Simulation summary

Crystal  Symmetry  Theory  Remark  Result
MgCrO4·5H2O  #2  DFT-HSE06  -  ε_∞ 2.50; refractive index 1.58; refractive index anisotropy (Δn) 0.037; reflectance in the transparent region below the gap 0.051; electronic polarisability 14.7 Å³ per formula unit
vanadium(III) oxide (V2O3)  #2  r²SCAN+U and HSE06  -  ε_∞ 5.52; ε_ion 9.57; refractive index 2.35; refractive index anisotropy (Δn) 0.141; reflectance in the transparent region below the gap 0.162; electronic polarisability 7.45 Å³ per formula unit
Bi2FeAlO6  R3  DFT-HSE06  -  ε_∞ 5.64; refractive index 2.38; refractive index anisotropy (Δn) 0.080; reflectance in the transparent region below the gap 0.166; electronic polarisability 17.2 Å³ per formula unit
BaSr2ZnO4  #63  DFT-HSE06  -  ε_∞ 3.57; refractive index 1.89; refractive index anisotropy (Δn) 0.047; reflectance in the transparent region below the gap 0.095; electronic polarisability 14.7 Å³ per formula unit
thorium nitride fluoride (ThNF)  #166  DFT-HSE06  -  ε_∞ 4.64; refractive index 2.15; refractive index anisotropy (Δn) 0.244; reflectance in the transparent region below the gap 0.134; electronic polarisability 6.17 Å³ per formula unit
Sr3ScP3  #62  r²SCAN and r²SCAN+rVV10  -  ε_∞ 7.08; ε_ion 7.77; refractive index 2.66; refractive index anisotropy (Δn) 0.041; reflectance in the transparent region below the gap 0.206; electronic polarisability 30.9 Å³ per formula unit
K2Zn4Mn2Si4O15  #44  r²SCAN+U and HSE06  -  ε_∞ 2.71; ε_ion 4.08; refractive index 1.65; refractive index anisotropy (Δn) 0.015; reflectance in the transparent region below the gap 0.060; electronic polarisability 32.1 Å³ per formula unit
Nd2Co(SO4)2(TeO3)2  P-1  DFT-HSE06  -  ε_∞ 3.14; refractive index 1.77; refractive index anisotropy (Δn) 0.106; reflectance in the transparent region below the gap 0.078; electronic polarisability 30.3 Å³ per formula unit
CaSnTeO6  #149  DFT-HSE06  -  ε_∞ 3.23; refractive index 1.80; refractive index anisotropy (Δn) 0.171; reflectance in the transparent region below the gap 0.081; electronic polarisability 12.3 Å³ per formula unit
NaHf2VF11  C2/m  r²SCAN+U and HSE06  has imaginary modes  ε_∞ 2.13; refractive index 1.46; refractive index anisotropy (Δn) 0.002; reflectance in the transparent region below the gap 0.035; electronic polarisability 14.1 Å³ per formula unit; maximum polar LO phonon wavenumber 653 cm^-1
Ti2Fe3As2  #160  DFT-r2SCAN  -  ε_∞ 27.3; ε_ion 28.4; refractive index 5.22; refractive index anisotropy (Δn) 0.135; reflectance in the transparent region below the gap 0.461; electronic polarisability 19.3 Å³ per formula unit
Y2ScVO6  #146  DFT-HSE06  -  ε_∞ 4.19; refractive index 2.05; refractive index anisotropy (Δn) 0.063; reflectance in the transparent region below the gap 0.118; electronic polarisability 15.1 Å³ per formula unit
AgGaSeS  #24  DFT-r2SCAN  -  ε_∞ 6.93; ε_ion 3.12; refractive index 2.63; refractive index anisotropy (Δn) 0.053; reflectance in the transparent region below the gap 0.202; electronic polarisability 14.6 Å³ per formula unit
SrP7  #14  DFT-HSE06  -  ε_∞ 8.54; refractive index 2.92; refractive index anisotropy (Δn) 0.526; reflectance in the transparent region below the gap 0.240; electronic polarisability 30.1 Å³ per formula unit
CuGa5S8  #111  DFT-HSE06  -  ε_∞ 5.69; refractive index 2.38; refractive index anisotropy (Δn) 0.029; reflectance in the transparent region below the gap 0.167; electronic polarisability 42.0 Å³ per formula unit
SrAg2SiSe3S  #1  DFT-HSE06  -  ε_∞ 6.21; refractive index 2.49; refractive index anisotropy (Δn) 0.235; reflectance in the transparent region below the gap 0.182; electronic polarisability 28.8 Å³ per formula unit